Calculated properties

[DFT (PBEsol)] hexagonal NiCa6Sb2 (10-10) surface [No. 189], 7.1 Å thick film: N(E) within ~0.2 eV of EF = 0.573 states/eV per atom
[DFT (PBEsol)] Co2NbMg, (110) surface slab, about 11 Å thick, with silver in place of the outermost magnesium: mean nearest-neighbor separation = 2.491 Å, height difference Δz between the highest and lowest atoms = 8.862 Å, shortest interatomic distance between a substituted site and the remainder of the film = 2.656 Å
[MVS] tetragonal Al2AuPtCa (100) surface [No. 129], 8.6 Å thick film (remark: doubtful): N(E) within ~0.2 eV of EF = 0.528 states/eV per atom
[DFT (PBEsol)] monoclinic Al3Mn2Si2 (010) surface [No. 8], 4.5 Å thick film (remark: doubtful): mean nearest-neighbor separation = 2.428 Å, separation of the film's two opposite outermost atomic planes = 3.438 Å, minimum nearest-neighbour distance = 2.322 Å
[DFT (PBEsol)] trigonal CoCs2Se2F [No. 164]: mean atomic volume = 23.4 Å3/atom
[r2SCAN meta-GGA] monoclinic Zr3Sn2Se8 [No. 12]: mean atomic volume = 28.5 Å3/atom
[HSE06 hybrid DFT] BaHOCl [Pnma], neutral H interstitial, 32-atom cell: calculated largest energy gap near the Fermi level = 5.441 eV, calculated energy gap between occupied and unoccupied states = 0.774 eV, total magnetic moment per cell = 1 μ_B, largest local magnetic moment (spin contribution) = 0.065 μ_B
[PBEsol+DMFT] rhombohedral Cr2Ti2C3N [No. 166], neutral titanium antisite on the chromium site, calculated in a cell of 32 atoms: largest local d moment surviving at long times in the paramagnet = 0.471 μ_B, largest equal-time local magnetic moment of any d shell = 1.963 μ_B
[r2SCAN+SOC] rhombohedral ordered In0.5Ga0.5As (11-20) surface [No. 166], 9.6 Å thick film: work function = 4.82 eV
[HSE06 hybrid DFT] trigonal Pt2Si (diplatinum silicide) [No. 157], vanadium substitutional on platinum (4-fold site), 1 out of 18 (remark: doubtful: a reported test of magnetic order or of stability may not show what is said of it): substitutional energy = 0.72 eV
[PET-OMat-S (machine-learned potential)] monoclinic AuAgTe (001) surface [No. 12], 5.6 Å thick film: surface energy per unit area = 0.21 J/m2
[DFT (PBEsol)] weberite-type NbLa3O7 [No. 62], strontium substitutional on lanthanum (6-fold site), 1 out of 12: lattice parameter along the a axis = 7.731 Å, cell length b = 11.06 Å, c = 7.626 Å, mean distance between the dopant and its 6 nearest neighbours = 2.554 Å, ΔV/V (per-atom volumes) = 0.202 %
[HSE06 hybrid DFT] tetragonal AlZn2Ti5 [No. 139]: N(E) within ~0.2 eV of EF = 0.700 states/eV per atom
[MACE-MPA-0 (machine-learned potential)] tetragonal Pt12TaY3 [No. 123], neutral yttrium vacancy (site 2 of 2), vs. pure elements, 32 atoms/cell: ΔEf = 4.96 eV
[BEEF-vdW] monoclinic ReMo2SSe5 [No. 8]: N(E) within ~0.2 eV of EF = 0.543 states/eV per atom
[DFT (PBEsol)] rhombohedral BiSn2Zn [No. 160] (remark: without LO-TO splitting): highest phonon wavenumber at q = 0 (without LO–TO splitting) = 150 cm⁻¹
[PET-OMat-S (machine-learned potential)] tetragonal ordered Mg0.4Cd0.2Zn0.4O [No. 119], lanthanum substitutional on magnesium, 1 out of 10: substitutional energy = -1.25 eV
[r2SCAN+SOC] tetragonal CoRhP (100) surface [No. 129], 3.5 Å thick film: surface energy per unit area = 1.88 J/m2
[PBEsol+DMFT] hexagonal Al2Fe3Ge [No. 194], copper substitutional on iron, 1 out of 18: largest local d moment surviving at long times in the paramagnet = 1.274 μ_B, largest equal-time local magnetic moment of any d shell = 2.044 μ_B
[DFT-LDA] Pd5Pt7Al4 [Amm2] (remark: doubtful: it includes the strain energy of another functional's geometry): formation energy per atom = -0.70 eV/atom
[BEEF-vdW] Co5InAl4 [P4/mmm], (110) surface, 4.0 Å film: work function = 4.61 eV
[r2SCAN+SOC] Ta5Nb4Pt [P4/mmm]: N(E) within ~0.2 eV of EF = 1.048 states/eV per atom
[HSE12s] cubic Ta3CaBa4O12 [No. 229], carbon substitutional on oxygen (next to 1 Ta), with 4.17% carbon: N(E) within ~0.4 eV of EF = 0.000 states/eV per atom
[optB88-vdW] tetragonal Hf3Ge2 (101) surface [No. 127], 4.9 Å thick film: N(E) within ~0.2 eV of EF = 0.820 states/eV per atom